Simulation summary

We ran DFT (PBEsol) on the SnAuSc(10-10) surface (space group P63mc) (film thickness 3.9 Å) and found that its E_vac − E_F is 4.53 eV.
We ran DFT (PBEsol) on a film, in (010) orientation, of NbTa2P (≈14-Å-thick layer with the outermost Nb substituted by Zr, indices in the ordered crystal's lattice basis) and found that its E_vac − E_F is 3.90 eV.
We ran HSE06 hybrid DFT on a film, in (010) orientation, of Nb2C (niobium subcarbide) (film thickness ~8 Å) (remark: doubtful: this k-mesh is coarse for a metal) and found that its E_vac − E_F is 3.20 eV.
We ran HSE06 hybrid DFT on the (0001) surface of Zr2CuZn6 (space group P-3m1) (11.0 Å film) and found that its E_vac − E_F is 4.38 eV.
We ran AM05 on the Zr5CN4(010) surface (space group Immm) (film thickness 4.6 Å) and found that its E_vac − E_F is 1.95 eV.
When the PdPt4Ru(110) surface (space group P4/mmm) (film thickness 3.9 Å) is calculated with r2SCAN meta-GGA, the E_vac − E_F is 5.57 eV.
When a film, in (110) orientation, of AlCa2Sr (≈8-Å-thick layer with the outermost Ca substituted by Y, indices in the ordered crystal's lattice basis) is calculated with r2SCAN meta-GGA, the E_vac − E_F is 3.13 eV.
When the NbAlCN(11-20) surface (space group P3m1) (film thickness 8.1 Å) is calculated with r2SCAN meta-GGA, the E_vac − E_F is 3.64 eV.
When the (010) surface of CoCrP2 (space group P21/m) (6.1 Å film) is calculated with HSE06 hybrid DFT (remark: doubtful), the E_vac − E_F is 4.91 eV.
When a film, in (001) orientation, of PtIr (film thickness ~8 Å) is calculated with DFT (PBEsol), the E_vac − E_F is 5.76 eV.
When the ZnAg2Sr(11-20) surface (space group R3m) (film thickness 6.8 Å) is calculated with r2SCAN meta-GGA (remark: doubtful: the cells may differ in a second way, such as a distortion that only some of them made, so their differences needn't come from the stated change), the E_vac − E_F is 2.93 eV.
When the Ni2Zr3Si4(010) surface (space group C2/m) (film thickness 7.8 Å) is calculated with HSE06 hybrid DFT, the E_vac − E_F is 4.34 eV.
When the GaRhLa(11-20) surface (space group P63/mmc) (film thickness 8.7 Å) is calculated with DFT (PBEsol) (remark: doubtful: the cells may differ in a second way, such as a distortion that only some of them made, so their differences needn't come from the stated change), the E_vac − E_F is 3.78 eV.
We ran r2SCAN meta-GGA on the IrRuTaMg(110) surface (space group F-43m) (film thickness 19.8 Å) and found that its E_vac − E_F is 4.46 eV.
We ran r2SCAN+D3(BJ)-ATM on the AlGa3Zr3(100) surface (space group C2/m) (film thickness 9.7 Å) and found that its E_vac − E_F is 3.75 eV.
We ran DFT (PBEsol) on the (110) surface of Ca2Bi3 (space group C2/m) (12.0 Å film) and found that its E_vac − E_F is 3.89 eV.